Simulation summary

| formula | space group | case | theory | ²⁷Al quadrupolar coupling constant [MHz] | net unpaired spin inside the atomic Voronoi polyhedron [electrons] |
|---|---|---|---|---|---|
| theta-Al2O3 | C2/m | vacancy of O, charge -1, spin 1/2, on the O site with 3 Al at a mean 1.79 Å, about Cs symmetry, nucleus: Al with 5 O at 1.89 to 2.07 Å, with the most spin | DD-PBE0 on HSE06 geometries | -6.29 | 0.281 |